Simulation summary

## Pb₂S₃SeSn₂ (Pmmm, #47)
MS-PBEl results
formation energy: -0.36 eV/atom

## Ag2InGaGeO6 (C2)
MACE-MPA-0+D3(BJ) (machine-learned potential) results
formation energy: -1.39 eV/atom